Simulation summary

r2SCAN meta-GGA gives trigonal Ti3Ni4Ga2 [P-3m1] a crystal elongation from the Wulff construction of 1.02, a flatness of the minimum-surface-energy crystal shape of 1, a surface area fraction of the dominant form on the equilibrium crystal shape of 16 %, a surface energy weighted by Wulff facet area fractions of 2.065 J/m^2, a nanoparticle formation energy (size 5 nm) of -0.297 eV atom⁻¹ and a Wadell sphericity of the Wulff polyhedron of 0.97. r2SCAN meta-GGA gives the (103) surface of HgCd3Te4 [I-42m] a specific surface energy of 0.3 J/m^2.